Computed values

YRhPtSi2 (space group Cmme), Ca substituting for Y, 1 in 6 / r2SCAN meta-GGA / density of states within about 0.4 eV of the Fermi level 0.314 states/eV per atom
Sc-Zn-In compound Sc3Zn2In (space group P4/mmm) / DFT-LDA / density of states within about 0.4 eV of the Fermi level 0.783 states/eV per atom